DFT results

[r2SCAN meta-GGA] ThSc7N8 (No. 225): modulus of rigidity (G) = 140 GPa, Young modulus = 340 GPa
[r2SCAN+rVV10] yellow indium(I) chloride: modulus of rigidity (G) = 6 GPa, Young modulus = 16 GPa